Ag10SiGe (space group Imm2) by PET-OMat-S (machine-learned potential) -> modulus of rigidity (Hill average) 16.98 GPa, E_Hill 47.89 GPa, Γ-point frequency of the computational cell's topmost phonon branch 172.2 cm^-1, excess enthalpy over a mechanical mixture of P-62m Ag5Si and P-62m Ag5Ge 0.179 meV per atom, Poisson's ratio from the Hill-averaged bulk and shear moduli 0.410, polycrystalline longitudinal elastic wave velocity v_l 3.454 km s⁻¹